BiCoC3O3 (I4_1/amd), scheme: MBD-FI, parts: molecules | HSE06+TS (on r2SCAN+rVV10's structures) | E_latt (HSE06+TS): 180.8 kJ mol⁻¹